DFT results

GGA-PBE run on Ba2ZnAsBi [Ima2] finished: ΔE_f = -0.85 eV atom⁻¹